Calculated properties

With r2SCAN on HSE06 geometries, we obtain for an interstitial H atom in AlN (charge 0, spin 1/2, about C3v symmetry, nucleus: Al with 4 N at 1.89 to 1.90 Å, 2.45 Å from the atom with the most spin, mean of 3 alike) (remark: this charge is never the stable one; the isotropic part lacks core polarization) a ²⁷Al isotropic hyperfine coupling constant of 4.62 MHz and a b(²⁷Al) = (A_∥ − A_iso)/2 of 1.04 MHz.
Calculations on an Al vacancy in θ-Al2O3 in C2/m, #12 (charge -1, spin 1, on the Al site with 4 O at a mean 1.77 Å, about C2h symmetry, nucleus: Al with 4 O at 1.75 to 1.80 Å, 3.12 Å from the atom with the most spin, mean of 4 alike) with PBEsol on HSE06 geometries (remark: the isotropic part lacks core polarization) yield a ²⁷Al isotropic hyperfine coupling constant of -0.66 MHz and a b(²⁷Al) = (A_∥ − A_iso)/2 of 0.25 MHz.